DFT results

La2Pd4Ge3P (P-4m2) was studied in r2SCAN meta-GGA, where its average QTAIM atomic volume of La equals 21.5 Å3, its average QTAIM atomic volume of Pd equals 19.5 Å3, its average QTAIM atomic volume of Ge equals 17.7 Å3 and its average QTAIM atomic volume of P equals 18.0 Å3.

lithium copper phosphide (LiCu2P2) (I4/mmm) was studied in r2SCAN meta-GGA, where its average QTAIM atomic volume of Li equals 3.9 Å3, its average QTAIM atomic volume of Cu equals 13.0 Å3 and its average QTAIM atomic volume of P equals 20.4 Å3.

Within r2SCAN meta-GGA, hafnium zirconium bismuth phosphide (HfZr3Bi2P2) (P3m1) is found to have an average QTAIM atomic volume of Hf of 14.8 Å3, an average QTAIM atomic volume of Zr of 15.1 Å3, an average QTAIM atomic volume of Bi of 33.1 Å3 and an average QTAIM atomic volume of P of 24.1 Å3.

Within r2SCAN meta-GGA, lutetium gallium selenide (Lu3GaSe2) (Immm) is found to have an average QTAIM atomic volume of Lu of 15.6 Å3, an average QTAIM atomic volume of Ga of 31.3 Å3 and an average QTAIM atomic volume of Se of 29.6 Å3.